Simulation summary

HSE06 gives the (110) surface of Na4GaI5 (space group C2/m) (8.6 Å film) a mean nearest-neighbour (NN) spacing of 3.028 angstrom, a film thickness measured between the outermost atomic centers of 7.943 angstrom and a minimum nearest-neighbour distance of 2.940 angstrom. HSE06+D3(BJ) gives Sn2Ge2SSe7 (space group P1) a calculated maximum gap around the Fermi energy of 0.727 eV and a calculated energy gap between occupied and unoccupied states of 0.727 eV. HSE06 predicts that the (010) surface of La2CoAg (space group P21/m) (8.9 Å film) (remark: doubtful: it includes the strain energy of another functional's geometry) has an E_surf of 0.57 J m-2. r2SCAN+D3(BJ)-ATM gives the (110) surface of Hf3ZnO (space group Cmcm) (9.6 Å film) a D(E) averaged from about 0.2 eV below to about 0.2 eV above EF of 0.836 states/eV per atom. PBEsol predicts that a (10-10)-oriented Cr2 Nb1 surface (space group P63/mmc, no. 194) (4.2 Å thin film) has a workfunction of 4.29 eV. optB88-vdW gives a two-dimensional (2D) nanosheet of Pt1 S6 Sn2 (space group C2/m, no. 12) (1 layer thick) a calculated lowest direct band-gap energy E_dir of 1.997 eV. HSE06 gives a (010)-oriented Ba1 Mg2 S3 surface (space group Immm, no. 71) (7.7 Å thin film) a calculated band-gap energy of 2.53 eV. PBEsol gives a (010)-oriented B4 V3 surface (space group Immm, no. 71) (6.0 Å thin film) a net magnetic moment μ of 0.16 μB per atom. PET-OMat-S (machine-learned potential) predicts that a (001)-oriented Ir2 Ni1 surface (space group Pnma, no. 62) (15.8 Å thin film) has an E_surf of 2.29 J m-2. r²SCAN gives a neutral O-site vacancy in Ba2 Mg2 O1 Sb2 (space group P63/mmc, no. 194) (simulation box of 42 atoms) a mean outward NN displacement Δr around the defect of -0.180 angstrom and a largest displacement of a host atom of 0.204 angstrom. r²SCAN predicts that ScCuHfS4 (space group Imma) has a length of lattice vector a of 7.346 angstrom, a b lattice parameter of 7.346 angstrom and a unit cell dimension c of 10.39 angstrom. r²SCAN gives As3 Ga4 In2 P3 (space group P1, no. 1) a length of lattice vector a of 4.013 angstrom, a b lattice parameter of 6.636 angstrom and a unit cell dimension c of 10.68 angstrom.